Simulation summary

ordered Cd<sub>0.25</sub>Zn<sub>0.75</sub>O (R3m)
functional: SevenNet-l3i5 (machine-learned potential)
shear modulus (Hill average): 30.81 GPa
Young's modulus (Hill average): 85.23 GPa
elastic constant C11: 170.4 GPa
elastic constant C12: 93.57 GPa
elastic constant C13: 89.25 GPa
elastic constant C33: 217.3 GPa

NiPtHf<sub>2</sub>Ge<sub>2</sub> (P-4m2)
functional: PBEsol
remark: without LO-TO splitting
top optical phonon: 242 cm-1

CuGe2As3 (Imm2)
functional: PBEsol
elastic Debye temperature: 306.4 K

Zn<sub>2</sub>BeSTe<sub>2</sub> (P6<sub>3</sub>mc), -3% biaxial strain in the (11-20) plane
functional: HSE12s
calculated band gap: 1.45 eV

AgLuSSe (R-3m)
functional: PBEsol
static permittivity: 21.7

PbAuCsTe<sub>2</sub> (Cmme), on the lattice of CsAuCdTe2
functional: optB88-vdW
calculated band gap: 0.00 eV

GaCd<sub>2</sub>LiTe<sub>4</sub> (I-42m)
functional: optB88-vdW
volume: 33.1 Å³/atom

V<sub>3</sub>WC<sub>4</sub> (P-6m2), on the lattice of WMo3C4
functional: r2SCAN
remark: doubtful
resistivity from phonons at 300 K (in the basal plane): 107.1 μΩ cm
resistivity from phonons at 300 K (along c): 129.7 μΩ cm
electron-phonon coupling constant λ: 1.475
electrons' mean free path at 300 K: 1.006 nm

AlGaCuTi (Pmmm)
functional: r2SCAN
volume: 14.3 Å³/atom

GaAlTe<sub>3</sub> (P2<sub>1</sub>/m)
functional: LDA
volume: 30.5 Å³/atom

ordered BaS<sub>0.25</sub>Se<sub>0.75</sub> (P4/mmm)
functional: PBEsol
energy of formation: -2.08 eV/atom

CrFe2ScN (P4/mmm)
functional: GAM
volume: 12.6 Å³/atom